DFT results

Calculations on an orthorhombic (Pca2_1) Hf<sub>0.5</sub>Zr<sub>0.5</sub>O<sub>2</sub>(001) ferroelectric capacitor with N-terminated TiN(111) electrodes at zero bias (8 cation planes thick, ordered alloy, rock-salt TiN strained to fit the film, abrupt single-domain model, polarization counted from cubic fluorite, with 1 O removed for each outermost cation at its top interface) with PBEsol with a finer k-mesh on r²SCAN+rVV10 geometries (remark: not checked against measurements; an electrode reconstructed) yield an energy difference between polarization states (up minus down) of 1.58 J/m^2.